Calculated properties

an isolated system of one neutral chromium atom and one neutral mercury atom (lowest electronic state found, spin-unrestricted) was studied in scalar-relativistic r2SCAN, where its net unpaired electron count at an internuclear distance of 2.2 Å equals 6, its net unpaired electron count at an internuclear distance of 2.4 Å equals 6 and its net unpaired electron count at an internuclear distance of 2.6 Å equals 6.

Within r2SCAN+rVV10, a 5-atom Cu cluster on β-Si3N4(0001) with 6.0 Si-H and 6.0 NH per nm² (lowest flat-lying form) (remark: the flat form may be barely stable, or a saddle; the flat form isn't level) is found to have a minimum Cu–Cu distance within the cluster of 2.30 angstrom, a closest contact with a surface H atom of 1.69 angstrom, a total Bader charge of the cluster of -0.05 e, a m_s of the cluster (Hirshfeld, net) of 0.8 Bohr magnetons and a cluster adhesion energy referenced to the unrelaxed gas-phase cluster in its supported shape (positive means bound) of 1.45 eV.

the gas-phase dissociative ionization e⁻ + SiCl3(NHtBu) → SiCl3⁺ + NHtBu + 2 e⁻ was studied in PBE0-D3(BJ)//ωB97X-D3(BJ) (remark: not checked against measurements), where its 0 K thermochemical threshold energy equals 12.23 eV.

gaseous RhOI⁻ (quartet, anion of: iodooxorhodium) was studied in r2SCAN-D4//ωB97X-D3(BJ) (remark: the doublet is spin-contaminated, so the true gap may differ much), where its electronic energy of the doublet relative to the quartet equals 0.17 eV.

Within r2SCAN, a boron substitutional on silicon next to sodium in an interstitial position in α-quartz silica (charge +1, C1 symmetry) is found to have an average B–O bond length over 3 bonds to the defect B of 1.369 angstrom and a total spin magnetic moment of 1 Bohr magnetons.

Within transition-state theory on optB88-vdW//r2SCAN+rVV10, the reaction C4H10O3P* + H2O → BuPO3H2 + OH* at a full inhibitor layer of butylphosphonic acid (bound by BuPO3H2 + OH* → PC4H10O3* + H2O; 3.4 per nm²) on amorphous TiO₂ surface with an OH density of 4.1 nm⁻² (1.46 nm² cell, gas at 10 Pa) (remark: r2SCAN+rVV10 missed its lab check on layers' densities and losses; an unconfirmed saddle; one patch of a glass that a learned potential made; the products lie above the transition state; the saddle covers only an earlier part of the step; the saddle covers only part of the step; the top comes before the co-reactant splits; with estimated vibrations) is found to have an Arrhenius activation energy E_a with the adsorbed state as initial state, T = 250 °C of 0.84 eV, a log10 of the first-order rate constant for reaction of the adsorbed species, in s⁻¹, at 250 °C of 6.7 and a log10 γ (γ = reaction probability per collision) at 250 °C of -14.7.

Within PBEsol ΔSCF on r2SCAN+rVV10 geometries, a Si atom (in Cl5Si2; bonded to 2 Cl and Si, and to Si of the surface) of reacted Si2Cl6 (split into Cl5Si2 (on Si) and Cl (on Si)) on bare (100)-oriented silicon surface with asymmetric dimers in a primitive (2×2) pattern (coverage 0.85 per nm²) (remark: its lab check passed, but had no case like this; other products may be lower) is found to have a Si 2p3/2 binding energy (referenced to the vacuum level of the adsorbate-free surface, calibrated to one measured line) of 106.60 eV and a Si 2p3/2 relative binding energy (substrate line set to zero) of 2.26 eV.

Within r2SCAN+rVV10//rev-vdW-DF2, the reaction Ir(CH3C(O)CHC(CH2)O)* → Ir* + CH3C(O)CHC(CH2)O* on Si-terminated IrSi(011) (axes b < a < c) (remark: this method puts whole depositions too far uphill) is found to have a reaction energy E_rxn, non-interacting separate adsorbates of -0.19 eV.